Computed values

Crystal & Symmetry & Case & Theory & Remark & Vacuum work function [eV] \\
\hline
YScPd4Sn2 & R-3m & (11-20) surface, 4.6 Å film & GGA-PBEsol & - & 3.62 \\
CrRh3 & Pm-3m & (111) surface, 4.3 Å film & r²SCAN & doubtful & 4.96 \\
ZrPd2Cu & I4/mmm & (100) surface, 5.9 Å film & r²SCAN+rVV10 & - & 4.26 \\
Y3PdCu2 & P4/mmm & (110) surface, 9.7 Å film & mBEEF & - & 3.26 \\
Au$_{6}$RuHf$_{2}$ (001) surface & C2/m & 12.4 Å film & HSE06 & - & 4.50 \\
Nb$_{2}$Na$_{2}$Se$_{3}$S (11-20) surface & P3m1 & 7.0 Å film & r²SCAN & - & 3.68 \\
GaInYN$_{3}$ & - & thin film exposing the (100) face, about 11 Å thick (on the ordered crystal's own axes), with As for the outermost N & AM05 & - & 5.18 \\
La$_{3}$P$_{2}$S (11-20) surface & P-3m1 & 8.4 Å film & r²SCAN & - & 2.67 \\
V5MoMn4 & P4/mmm & (101) surface, 11.3 Å film & OFR2 & - & 4.01 \\
Mn3P & I-4 & (100) surface, 8.8 Å film & GGA-PBEsol & doubtful & 4.39 \\
Nb2WMo8 & C2/m & (001) surface, 6.8 Å film & HSE06 & - & 3.55 \\
VMo2 & Cmcm & (110) surface, 12.0 Å film & HSE06 & - & 3.69 \\